First-principles data

Compound  System  Theory  Result
B in place of one Si atom in the top plane of the Si/Ti-terminated C54-TiSi2(131) surface  axes a < b < c, B relaxes off the site  rev-vdW-DF2  height of the boron atom over the uppermost atoms of the pristine surface -1.12 Å; B displacement from the ideal lattice site 1.35 Å; minimum B–Si interatomic distance 2.02 Å; minimum B–Ti interatomic distance 2.41 Å; QTAIM charge of B -1.59 e; maximum host-atom displacement 0.25 Å
Ru(101̄0) with one Ru atom 3.0 Å below the surface replaced by B  -  rev-vdW-DF2  height of the boron atom over the uppermost atoms of the pristine surface -3.41 Å; B displacement from the ideal lattice site 0.73 Å; minimum B–Ru interatomic distance 2.16 Å; QTAIM charge of B -0.04 e; maximum host-atom displacement 0.09 Å